Calculations on substitutional Cd on the B site at the As-core 30° Shockley partial in BAs [F-43m] (Burgers vector 1/6⟨112⟩, line along ⟨110⟩, glide plane (111), core structure: glide set, with its core atoms paired along the line, one defect per 13.5 Å of line) with DFT (r2SCAN) yield a distance between Cd and its closest neighboring atom at the core, charge -1 of 2.43 angstrom, a Löwdin Q(Cd), core site, charge state -1 of 1.31 e, a distance of the lowest-energy site from the dislocation core centre, charge state -1 of 2.7 angstrom and an excess Voronoi volume, in the undecorated dislocation core, of the lowest-energy site for defect charge -1 of 6.0 %.
With DFT (r2SCAN), we obtain for Cd on Al's site at the threading screw (c-type) dislocation in AlN [P63mc] (Burgers vector [0001], line along [0001], lowest core structure found, one defect per 10.0 Å of line) a distance between Cd and its closest neighboring atom at the core, charge -1 of 2.36 angstrom, a Löwdin Q(Cd), core site, charge state -1 of 1.54 e, a distance of the lowest-energy site from the dislocation core centre, charge state -1 of 1.8 angstrom and an excess Voronoi volume, in the undecorated dislocation core, of the lowest-energy site for defect charge -1 of 18.8 %.